* CH3 adsorbed on Mo(321) precovered with 2.7 CH2CHCH2 per nm², 1.11 nm² cell: rev-vdW-DF2 closest C(ads)–Mo(surf) contact 2.25 Å, maximum C–H bond distance in the adsorbate 1.13 Å